{"compound": "BrI₇Pb₂Sn₂", "system": "nanosheet, +2% biaxial strain in its plane", "method": "PET-OMat-S (machine-learned potential)", "energy difference ΔE with respect to the unstrained lattice [meV per atom]": 2.760, "average in-plane stress σ_2D (+ tensile, − compressive) [N/m]": 0.348}
{"compound": "Si5C7", "space_group": "Cm", "system": "-0.5% biaxial strain in the (010) plane", "method": "DFT (r2SCAN)", "distance from silicon to the furthest atom in its first coordination sphere [angstrom]": 2.771, "relative change in the (010) interplanar spacing [%]": 0.054}
{"compound": "trigonal lanthanum yttrium oxide (LaYO₃)", "space_group": "P3m1", "method": "DFT (r2SCAN)", "theoretical band gap E_g [eV]": 4.46}
{"compound": "trigonal AlGaN₂", "space_group": "P3m1", "system": "-1.5% biaxial strain in the (0001) plane", "method": "DFT (PBEsol)", "theoretical lowest direct band-gap energy E_dir [eV]": 2.696}